Compound & Space group & experimental value & Theory & Remark & ΔH_f [eV/atom] \\
\hline
Na₄HgSb₂ & R3̄m, No. 166 & - & r²SCAN & - & -0.48 \\
Si₈C₅Ge₃ & Pm, No. 6 & - & r²SCAN & - & 0.40 \\
CuGaS₂ (copper thiogallate) & P4/mmm, No. 123 & - & LDA & - & -0.45 \\
HfZrTi2O8 & C2/m & - & r²SCAN & - & -3.36 \\
Cd4S3Se & Pm & - & PBEsol & - & -0.62 \\
Sc₄InAl₂N₇ & R3m, No. 160 & - & PET-OMat-S (machine-learned potential) & - & -1.37 \\
PdPbBi & I4mm, No. 107 & - & r²SCAN & doubtful: it includes the strain energy of another functional's geometry & -0.19 \\
BiTaTe4 & Pmn21 & - & LDA & doubtful: it includes the strain energy of another functional's geometry & -0.14 \\
CdHfO3 & Cm & - & PBEsol & - & -2.53 \\
ScFeBC & P4mm, No. 99 & - & PBEsol & - & -0.25 \\
BaLa2ZrO6 & P21/c & - & SevenNet-0+D3(BJ) (machine-learned potential) & - & -3.25 \\
TaC (tantalum(IV) carbide) & P3m1, No. 156 & TaC (NaCl type, Fm-3m): formation enthalpy = -0.742 eV/atom (298 K) & PET-OMAD-S (machine-learned potential) & - & -0.06 \\